Li2UO4 [Cmmm] by HSE06 => ΔH$_{f}$ -2.8 eV/atom [experimental value: Li2UO4 (α, Pnma): formation enthalpy -463.31 kcal/mol (298 K, solution-reaction calorimetry)]
ZnIr$_{2}$Fe [#123] by MACE-MPA-0 (machine-learned potential) (remark: not the ground state) => ΔH$_{f}$ -0.1 eV/atom
LuFe2CoC [P4/mmm] by r²SCAN+rVV10 => ΔH$_{f}$ 0.0 eV/atom
Ag$_{2}$RaSiSe$_{4}$ [#23] by PET-MAD-S 1.6 (machine-learned potential) (remark: doubtful: it relaxed to a cell whose proportions differ from the given one's by over 8%) => ΔH$_{f}$ -0.9 eV/atom
Cu$_{3}$Pt$_{4}$W [#139] by PBEsol => ΔH$_{f}$ -0.2 eV/atom
ZnCa$_{2}$Te$_{3}$ [#71] by r2SCAN => ΔH$_{f}$ -1.3 eV/atom
Na9NTe3 [Pm-3m] by r2SCAN => ΔH$_{f}$ -0.7 eV/atom
MgNbCo2 [Fm-3m] by r2SCAN => ΔH$_{f}$ -0.1 eV/atom
SnInCd$_{2}$ [#11] by rMS-RPBEl (remark: doubtful: it includes the strain energy of another functional's geometry) => ΔH$_{f}$ 0.1 eV/atom
Sn3CuAu2 [R-3c] by SevenNet-l3i5 (machine-learned potential) => ΔH$_{f}$ -0.1 eV/atom
ZrPd2NiGe2 [P-4m2] by r2SCAN => ΔH$_{f}$ -0.3 eV/atom
Ge$_{3}$Sn$_{4}$ [#164] by RPA@r²SCAN => ΔH$_{f}$ 0.2 eV/atom
PbCd2SeTe2 [P3m1] by LDA (remark: doubtful: it includes the strain energy of another functional's geometry) => ΔH$_{f}$ -0.3 eV/atom
Hf3AlC [Cmcm] by HSE06 (remark: doubtful: it includes the strain energy of another functional's geometry) => ΔH$_{f}$ -0.7 eV/atom
In$_{3}$P$_{2}$As [#71] by HSE06 (remark: doubtful: it includes the strain energy of another functional's geometry) => ΔH$_{f}$ 0.0 eV/atom
PtInSi [#62] by PBEsol => ΔH$_{f}$ -0.4 eV/atom
Cu$_{3}$Ni$_{3}$Sc$_{2}$ [#155] by r2SCAN => ΔH$_{f}$ -0.3 eV/atom
RuW$_{2}$ [#139] by RPA@r²SCAN => ΔH$_{f}$ 0.3 eV/atom
Ca3LaSe4 [Cmmm] by vdW-DF2 (remark: doubtful: it includes the strain energy of another functional's geometry) => ΔH$_{f}$ -2.1 eV/atom
Sn$_{3}$TiSe$_{8}$ [#164] by r²SCAN+rVV10 (remark: doubtful: it includes the strain energy of another functional's geometry) => ΔH$_{f}$ -0.6 eV/atom
PtPd2Ga [P4/mmm] by LAK => ΔH$_{f}$ -0.4 eV/atom
Sn$_{4}$LaSr [#10] by HSE06 (remark: doubtful: it includes the strain energy of another functional's geometry) => ΔH$_{f}$ -0.5 eV/atom
Al$_{2}$Cd$_{2}$Se$_{3}$Te$_{2}$ [#164] by PBEsol+D3(BJ) (remark: doubtful: it includes the strain energy of another functional's geometry) => ΔH$_{f}$ -0.4 eV/atom
Cd6BeS3Te4 [R3m] by PET-MAD-S 1.6 (machine-learned potential) => ΔH$_{f}$ -0.6 eV/atom